With PBEsol, we obtain for Cu₃S₂Se (space group P4̄m2, tetragonal) an atomic volume of 18 Å³/atom.